Q: What does r2SCAN+rVV10 give for Si-site B (site 2 of 8) in monoclinic SnGe2Si4 [C2, #5] (1 out of 16)?
A: The substitution energy is 0.97 eV.

Task: estimate the HSE06 result for Ge substituting for V (12-fold site) in V3B2 [P4/mbm] (1 in 18).
Answer: substitution energy 1.40 eV

Q: What does r2SCAN+SOC give for Si-site Ga in tetragonal La2CaSi2 [P4/mbm, #127] (1 out of 12)?
A: The substitution energy is 0.52 eV.

Q: What does r2SCAN give for Ga-site Cr in zinc-blende GaP [F-43m, #216] (1 out of 27) (remark: doubtful)?
A: The substitution energy is 1.32 eV.

Q: What does r2SCAN give for Sn-site Pb in cubic SnCoFe2 [F-43m, #216] (1 out of 8)?
A: The substitution energy is 1.27 eV.

Q: What does HSE06 give for Zr substituting for Ti in 1T-TiS2 [P-3m1] (1 in 9) (remark: doubtful: it includes the strain energy of another functional's geometry)?
A: The substitution energy is -0.62 eV.

Task: estimate the LDA result for Ti-site Sr in AlB2-type TiB2 (1 out of 8) (remark: doubtful: it includes the strain energy of another functional's geometry).
Answer: substitution energy 7.21 eV

Q: What does PET-OMAD-S (machine-learned potential) give for Ge-site In in wurtzite-stannite HgCu2GeS4 [Pmn21, #31] (1 out of 4)?
A: The substitution energy is -0.12 eV.

Q: What does rev-vdW-DF2 give for Y-site La (20-fold site) in monoclinic Al2CuY [C2/m, #12] (1 out of 9) (remark: doubtful: it includes the strain energy of another functional's geometry)?
A: The substitution energy is -0.06 eV.

Q: What does HSE06+D3(BJ) give for Ta-site Nb in trigonal TaZrHfSe6 [P3m1, #156] (1 out of 4) (remark: doubtful: it includes the strain energy of another functional's geometry)?
A: The substitution energy is -0.06 eV.

Task: estimate the HSE06 result for Rh substituting for Bi in rhombohedral BiAlO3 [R3c] (1 in 8) (remark: doubtful: it includes the strain energy of another functional's geometry).
Answer: substitution energy 2.16 eV

Task: estimate the HSE06 result for Sr-site Na in tetragonal TaNiSr2O6 [I4/m, #87] (1 out of 8) (remark: doubtful: it includes the strain energy of another functional's geometry).
Answer: substitution energy 4.43 eV